* Sc2InAl2N5 [C2/m, monoclinic]: r²SCAN mean bond length at the Al site for 6-fold coordination 2.119 Å